Computed values

formula & space group & system & functional & remark & result \\
\hline
monoclinic hafnia & #14 & Zr$_{Hf}$ defect, spin-1/2 center with charge -1 and roughly C1 symmetry & HSE06 hybrid DFT & - & net spin on all the Hf atoms 0.24 electrons; net spin on all the O atoms 0.32 electrons; net spin on all the Zr atoms 0.44 electrons \\
aqueous cleavage of the Si-Si bond of SiH3-SiH3 (a cluster model of silicon) by HF2⁻ with NH4⁺ & - & associative reaction path, 1 M etchant as a preformed complex, 3 added explicit waters & ωB97M-V/SMD//B3LYP-D4 & this method missed its lab check & Gibbs energy of the reactant complex relative to the separated reactants (25 °C) 26.5 kJ/mol; Gibbs energy of the first transition state relative to the separated reactants (Si-F forms, 25 °C) 82.6 kJ/mol; Gibbs energy of the intermediate relative to the separated reactants (adduct, 25 °C) 67.1 kJ/mol; Gibbs energy of the second transition state relative to the separated reactants (Si-Si breaks and H transfer, 25 °C) 103.0 kJ/mol; Gibbs energy of the product complex relative to the separated reactants (25 °C) -80.2 kJ/mol \\
InGaZnO$_4$ in a low-density amorphous state at 5.24 g/cm³ & - & Zn atom (neighbours O at 1.86, 1.87 and 2.04 Å; nearest metal Zn at 3.18 Å; 3.69 Å from the defect) at interstitial H (charge +1; as a hydroxyl; nearest metals Zn at 2.4 Å, Zn at 2.4 Å, In at 2.7 Å, In at 2.7 Å and In at 2.7 Å) & r2SCAN meta-GGA & such values missed their lab check; a learned potential made the glass & quadrupole coupling C_Q of ⁶⁷Zn 48.3 MHz; field-gradient asymmetry η 0.65 \\
adsorbed BF$_3$ on Ir(111) & - & - & rev-vdW-DF2 & this method missed its lab check & adsorption energy (negative if bound) -0.20 eV; formation energy (against HF(g), BH3(g) and H2(g)) -4.35 eV \\
Ce-substituted Pca2₁ ZrO$_2$, 18.8% of cation sites & - & σ = 0, single SQS configuration, Zr$_{26}$Ce$_6$O$_{64}$ & DFT (PBEsol) & - & lattice constant a 5.298 Å; lattice constant b 5.135 Å; lattice constant c 5.155 Å \\
InAs (F-43m) with Ge on 3.7% of the As sites (6.6×10²⁰ cm⁻³) & - & periodic array of neutral dopants, at the undoped r2SCAN+rVV10 lattice, no spin-orbit coupling & LAK on r²SCAN geometries & not checked against measurements & shift of the valence band edge on doping (aligned at the host's cores) 0.160 eV; spectral weight kept by the valence band edge 86 %; share of the valence band edge on Ge 10 %; shift of the conduction band edge on doping (aligned at the host's cores) 0.080 eV; spectral weight kept by the conduction band edge 98 %; share of the conduction band edge on Ge 1.4 % \\
free-standing (110) slab of tetragonal (P42/nmc) ZrO$_2$ with 4 cation layers & - & indexing cell: 3.6 × 3.6 × 5.2 Å, in-plane lattice: relaxed, reference area: as cut, surfaces: bare, symmetry: fixed & r²SCAN+rVV10 & not checked against measurements; keeps its phase only while its symmetry is held & effective coordination number in cation layer 1 (counted from the surface, mean of both faces) 5.1; effective coordination number in cation layer 2 (counted from the surface, mean of both faces) 6.6 \\
dissociation of SiHClBrI into SiClBrI and H in the gas phase & - & - & r²SCAN-D4//ωB97X-D3(BJ) & not checked against measurements & bond dissociation energy at 0 K 3.49 eV \\
fluorinated (10$\bar{1}$0)-oriented wurtzite ZnO, fluorine areal density 11.9×10¹⁴ cm⁻² & - & reaction Zn(tfac)2* → Zn vacancy + Zn(tfac)2(g) (tfac = trifluoroacetylacetonate) at a top Zn atom (originally bonded to 4 F and 1 O), 1.34 nm² supercell & rev-vdW-DF2//r²SCAN+rVV10 & not checked against measurements; the surface is metastable, as it has a lower form & desorption energy of the etch product 1.83 eV \\
gas-phase dissociative ionization e⁻ + MoCp(OMe) → MoCp + OCH3⁺ (rearranged) + 2 e⁻ & - & - & r²SCAN-D4//ωB97X-D3(BJ) & not checked against measurements & thermochemical threshold energy at 0 K 12.14 eV \\
the asymmetric 50.1° grain boundary (2 -3 0)/(-2 8 -7) (Σ39) in fcc Cu & - & - & PBEsol + Landauer transport & the same calculation in r2SCAN missed its lab check; a lower structure may exist; a form of nearly equal energy has another resistance & specific resistance 0.226 fΩ m²; mean electron reflection probability 20.9 %; Landauer conductance per area 0.9217 ×10¹⁵ S/m² \\
Y$_3$Pt$_2$Ga$_9$ & #71 & relaxed using the r2SCAN functional, a the shortest axis and c the longest & r2SCAN meta-GGA & - & ballistic conductance per area (across the (001) plane) 0.252 ×10¹⁵ S/m²; ballistic conductance per area (across the (100) plane) 0.433 ×10¹⁵ S/m²; ballistic conductance per area (across the (010) plane) 0.381 ×10¹⁵ S/m²; ballistic conductance per area (across the (110) plane) 0.427 ×10¹⁵ S/m²; ballistic conductance per area (across the (101) plane) 0.417 ×10¹⁵ S/m²; ballistic conductance per area (across the (011) plane) 0.357 ×10¹⁵ S/m² \\
Ge in place of one Nb atom 1.2 Å below the Si-terminated NbSi2(10-12) surface & - & Ge relaxes off the site & rev-vdW-DF2 & - & height of Ge above the clean surface's top atoms 0.15 Å; displacement of Ge from the lattice site 2.05 Å; distance from Ge to the nearest Si 2.38 Å; distance from Ge to the nearest Nb 2.65 Å; Bader charge of Ge -0.11 e; largest displacement of a host atom 1.13 Å \\
amorphous In-Ga-Zn-O (In:Ga:Zn = 3:1:1) & - & O atom (of a hydroxyl; neighbours In at 2.13 Å (which has 6 O), In at 2.35 Å (6 O), In at 2.63 Å (6 O); H at 0.991 Å; 0.99 Å from the defect) at an O vacancy holding two H (charge +2; as one H on metal and a hydroxyl; the missing O was bonded to 3 In; nearest metals In at 1.8 Å, In at 2.5 Å, In at 2.7 Å, Zn at 3.3 Å and In at 3.5 Å) & r²SCAN ΔSCF & a learned potential made the glass; without the cell's charged background, about 0.2 eV higher per unit of positive charge & core-level O 1s binding-energy shift (relative to its element's mean in the defect-free film) 0.53 eV \\
otherwise H-terminated Si(110) & - & reaction H2O(g) → OH* + H* (dissociative adsorption) at two bonded surface atoms (bare Si and bare Si), 1.25 nm² supercell & transition-state theory on HSE06-D3(BJ)//r²SCAN+rVV10 with a ωB97M-V cluster correction & r2SCAN+rVV10 missed its lab check on barriers & log10 of the rate constant of crossing the barrier in s⁻¹ (from the adsorbed state, 800 °C) 10.0; log10 of the rate constant of crossing the barrier in s⁻¹ (from the adsorbed state, 1000 °C) 10.5 \\
a-In-Zn-O (cation ratio In:Zn = 1:1) & - & O atom (bonded to 3 In and 1 Zn at 2.04 to 2.28 Å), defect-free quenched configuration #3 & LAK on r²SCAN geometries & such values missed their lab check; a learned potential made the glass & quadrupole coupling C_Q of ¹⁷O -1.91 MHz \\
gas-phase oxidative addition MoCp(CO)(NO) + HCl → MoHCpCl(CO)(NO) & - & - & ωB97X-D3(BJ) (ωB97X-V for some structures) & - & activation entropy at 298 K and 1 bar (from separated reactants, singlet path) -134.1 J/(mol K); zero-point contribution to the activation enthalpy (from separated reactants, singlet path) 3.2 kJ/mol \\
dehydrated a-SiO$_2$ (strained, exposed Si sites, 1.4 free OH nm⁻²) & - & C atom (in C6H10; bonded to 3 H and C; one of 2 alike) of reacted 3-hexyne (inserted into a surface Si-O bond), at a coverage of 0.69/nm² & r²SCAN ΔSCF on r²SCAN+rVV10 geometries & not checked against measurements; one small patch, and a learned potential made the glass; the surface is metastable, as it has a lower form; other products may be lower & core-level C 1s binding-energy shift (relative to C bonded to 3 H and C in gaseous hexyne) -0.15 eV; initial-state part of the C 1s shift (relative to C bonded to 3 H and C in gaseous hexyne) 0.68 eV; final-state (screening) part of the C 1s shift (relative to C bonded to 3 H and C in gaseous hexyne) -0.83 eV \\
diamond-cubic Ge & Fd-3m & I on Ge's site & r²SCAN with HSE06 band edges & an unsure finite-size correction; a charge may not be stable; this method missed its lab check on levels & zero phonon line (electron capture at charge +2) 0.52 eV; relaxation energy (electron capture at charge +2) 0.03 eV; emission width at 300 K (electron capture at charge +2) 0.09 eV \\
isolated K atom on defective free-standing ML 1T-ZrS$_2$ (one V_S, upper S sublayer) & - & - & r²SCAN+rVV10 & not checked against measurements & barrier to pass through the sheet from where it lands (from above) 3.91 eV; barrier to pass through the sheet from where it lands (from below) 4.14 eV; barrier to pass through the sheet from its deepest site 4.18 eV \\
bare Ru(0001) & - & reaction [C2H5O]* + HfCl4 → Cl* + [C2H5O]HfCl3* at a full inhibitor layer of ethanol (bound by EtOH → C2H5O* + ½ H2; 5.7 per nm²), less one molecule per cell,, 1.57 nm² cell, gas at 10 Pa & transition-state theory on rev-vdW-DF2//r²SCAN+rVV10 & not checked against measurements; an unconfirmed saddle; with estimated vibrations & log10 of the reverse rate constant in s⁻¹ (250 °C) 10.8; log10 of the reaction probability per collision (250 °C) 0.0 \\
gallium nitride & - & Si$_{N}$ defect, charge 0, spin 1/2, about C1 symmetry, nucleus: Ga with 4 N at 1.92 to 1.95 Å, 5.0 Å from the atom with the most spin & HSE06 hybrid DFT & the isotropic part lacks core polarization & principal ⁶⁹Ga hyperfine value (smallest in size) 13.2 MHz; principal ⁶⁹Ga hyperfine value (middle in size) 14.2 MHz; principal ⁶⁹Ga hyperfine value (largest in size) 23.2 MHz \\
reaction in which aqueous H$_2$O$_2$ oxidizes the silicon–silicon bond of the SiH$_2$(OH)-Si(GeH$_3$)$_3$ cluster model for SiGe & - & multistep oxidation in 1 M etchant with 3 extra explicit solvent waters & PBE0-D3(BJ)/SMD//B3LYP-D4 & this method missed its lab check; the change with temperature is unreliable & log10 of the Eyring rate per bond in s⁻¹ (80 °C, 1 mol/L of etchant) -1.4 \\
gas-phase dissociation MoCl4(NCMe) → MoCl3(NCMe) + Cl & - & NCMe: acetonitrile & ωB97M-V//ωB97X-D3(BJ) & not checked against measurements & bond dissociation energy at 0 K 3.35 eV \\